formula; space group; functional; result
MnZnTe₂; R3m, no. 160; r2SCAN+rVV10; "Zn-projected mean phonon frequency 135 1/cm; Mn-projected mean phonon frequency 161 1/cm; Te-projected mean phonon frequency 107 1/cm"
erbium niobate; C2/c, no. 15; r2SCAN; "Er-projected mean phonon frequency 135 1/cm; Nb-projected mean phonon frequency 266 1/cm; O-projected mean phonon frequency 448 1/cm"
Ag4(SO4)Te; P213; r2SCAN; "Ag-projected mean phonon frequency 87 1/cm; Te-projected mean phonon frequency 109 1/cm; S-projected mean phonon frequency 648 1/cm; O-projected mean phonon frequency 469 1/cm"
Ca4O3F2; C2/m; r2SCAN; "Ca-projected mean phonon frequency 239 1/cm; O-projected mean phonon frequency 353 1/cm; F-projected mean phonon frequency 267 1/cm"
Mg3TeSe2; Cc; r2SCAN+rVV10; "Mg-projected mean phonon frequency 242 1/cm; Te-projected mean phonon frequency 97 1/cm; Se-projected mean phonon frequency 133 1/cm"
Al₉Sr₅; R-3m, no. 166; r2SCAN; "Sr-projected mean phonon frequency 107 1/cm; Al-projected mean phonon frequency 205 1/cm"
lithium metagermanate; Cmc2₁, no. 36; r2SCAN; "Li-projected mean phonon frequency 419 1/cm; Ge-projected mean phonon frequency 293 1/cm; O-projected mean phonon frequency 465 1/cm"
BaMn₃P₄O₁₄; P2₁/c, no. 14; r2SCAN+U; "Ba-projected mean phonon frequency 96 1/cm; Mn-projected mean phonon frequency 185 1/cm; P-projected mean phonon frequency 638 1/cm; O-projected mean phonon frequency 509 1/cm"
PbCo₂H₃P₃O₉; Cm, no. 8; r2SCAN+U; "Pb-projected mean phonon frequency 65 1/cm; Co-projected mean phonon frequency 199 1/cm; H-projected mean phonon frequency 1473 1/cm; P-projected mean phonon frequency 582 1/cm; O-projected mean phonon frequency 473 1/cm"
PdY; Cmcm, no. 63; r2SCAN; "Y-projected mean phonon frequency 126 1/cm; Pd-projected mean phonon frequency 99 1/cm"
SnSb₄Se₇; P-3m1, no. 164; r2SCAN+rVV10; "average phonon frequency 103 1/cm; Debye temperature Θ_D based on the mean phonon frequency ⟨ω⟩ 197 K; largest gap in the phonon spectrum 0 1/cm; E_ZPE 19.1 meV per atom; specific heat capacity at constant volume c_V (T = 298 K) 0.252 J/(g K)"
Ca9O2F14; P-3; r2SCAN; "Ca-projected mean phonon frequency 232 1/cm; O-projected mean phonon frequency 439 1/cm; F-projected mean phonon frequency 254 1/cm"
Ba4HfRu3O12; R-3m; r2SCAN; "Ba-projected mean phonon frequency 93 1/cm; Hf-projected mean phonon frequency 160 1/cm; Ru-projected mean phonon frequency 264 1/cm; O-projected mean phonon frequency 392 1/cm"
InSe; C2/m; r2SCAN+rVV10; "In-projected mean phonon frequency 112 1/cm; Se-projected mean phonon frequency 138 1/cm"
W₂HoLiO₈; P2/c, no. 13; r2SCAN; "Li-projected mean phonon frequency 288 1/cm; Ho-projected mean phonon frequency 125 1/cm; W-projected mean phonon frequency 197 1/cm; O-projected mean phonon frequency 473 1/cm"
barium metatantalate; C2/m, no. 12; r2SCAN; "Ba-projected mean phonon frequency 94 1/cm; Ta-projected mean phonon frequency 183 1/cm; O-projected mean phonon frequency 447 1/cm"
NiS₆F₂; C2/m, no. 12; r2SCAN+rVV10; "Ni-projected mean phonon frequency 235 1/cm; S-projected mean phonon frequency 261 1/cm; F-projected mean phonon frequency 270 1/cm"
ZnMnO2; I-42d; r2SCAN+U; "Zn-projected mean phonon frequency 180 1/cm; Mn-projected mean phonon frequency 192 1/cm; O-projected mean phonon frequency 429 1/cm"
Sr2LuNbO6; P21/c; r2SCAN; "Sr-projected mean phonon frequency 129 1/cm; Lu-projected mean phonon frequency 143 1/cm; Nb-projected mean phonon frequency 254 1/cm; O-projected mean phonon frequency 388 1/cm"
RuYb₂H₆; Fm-3m, no. 225; r2SCAN; "average phonon frequency 735 1/cm; Debye temperature Θ_D based on the mean phonon frequency ⟨ω⟩ 1411 K; largest gap in the phonon spectrum 626 1/cm; E_ZPE 136.8 meV per atom; specific heat capacity at constant volume c_V (T = 298 K) 0.247 J/(g K)"
iron disilicide; P4/mmm, no. 123; r2SCAN; "Fe-projected mean phonon frequency 250 1/cm; Si-projected mean phonon frequency 330 1/cm"
Bi₂O₆C₄; C2/m, no. 12; r2SCAN+rVV10; "Bi-projected mean phonon frequency 108 1/cm; C-projected mean phonon frequency 904 1/cm; O-projected mean phonon frequency 440 1/cm"
Co₃Se₄O₁₀Cl₂; C2/m, no. 12; r2SCAN+U; "Co-projected mean phonon frequency 183 1/cm; Se-projected mean phonon frequency 246 1/cm; Cl-projected mean phonon frequency 186 1/cm; O-projected mean phonon frequency 420 1/cm"
Dy2O2(CN2); P-3m1; r2SCAN; "Dy-projected mean phonon frequency 146 1/cm; C-projected mean phonon frequency 856 1/cm; O-projected mean phonon frequency 453 1/cm; N-projected mean phonon frequency 558 1/cm"